compound  theory  remark  result
film of orthorhombic TlAgTe(001) on trigonal Se(10-10)  r2SCAN+rVV10  -  work of interfacial separation 0.408 J/m²; d_min (film–substrate) 2.75 angstrom; interface dipole potential step ΔV -0.143 eV
film of half-Heusler LiAlGe(110) on cubic InAs(110)  r2SCAN+rVV10  -  work of interfacial separation 1.66 J/m²; d_min (film–substrate) 2.51 angstrom; interface dipole potential step ΔV -0.432 eV
film of Mn5Si3-type Ti5Si3(10-10) on rhombohedral AlF3(01-12)  r2SCAN+rVV10  this method failed a lab check: work of separation  work of interfacial separation 1.25 J/m²
film of orthorhombic Sc2Se3(001) on rhombohedral LaAlO3(10-14)  r2SCAN+rVV10  -  work of interfacial separation 1.42 J/m²; d_min (film–substrate) 1.92 angstrom; interface dipole potential step ΔV 0.129 eV
film of delafossite PtCoO2(0001) on hexagonal C(0001)  r2SCAN+rVV10  -  work of interfacial separation 1.44 J/m²; d_min (film–substrate) 2.19 angstrom; contact potential difference Φ(film) − Φ(substrate) 0.869 eV
P6/mmm LaGa2(10-12) on P6/mmm YB2(11-20)  r2SCAN+rVV10  -  work of interfacial separation 2.15 J/m²; d_min (film–substrate) 2.01 angstrom; contact potential difference Φ(film) − Φ(substrate) 0.999 eV
Fm-3m TaN(100) on Fm-3m YH2(111)  r2SCAN+rVV10  -  work of interfacial separation 2.15 J/m²; d_min (film–substrate) 1.93 angstrom; contact potential difference Φ(film) − Φ(substrate) 0.173 eV
film of face-centered cubic Al(100) on β-TeO3(11-20), fit 2  r2SCAN+rVV10  this method failed a lab check: work of separation  work of interfacial separation 6.26 J/m²